Crystal & Symmetry & Case & Theory & Remark & Density of states within about 0.4 eV of the Fermi level [states/eV per atom] \\
\hline
monoclinic Cu5Ge & C2/m & neutral germanium on the copper site (Ge_Cu) (site 2 of 3), 36-atom supercell & BEEF-vdW & - & 0.288 \\
hexagonal ZrZn3 & P63/mmc & niobium-for-zirconium substitution (Nb_Zr), on 1 of 6 sublattice sites & r2SCAN & - & 0.371 \\
orthorhombic Sn2GeSi & Ama2 & neutral germanium interstitial (Ge_i), 32-atom supercell & PBEsol & - & 0.211 \\
Nb2Rh2In & I4/mmm & - & HISS & doubtful: it relaxed to a cell whose proportions differ from the given one's by over 8% & 0.396 \\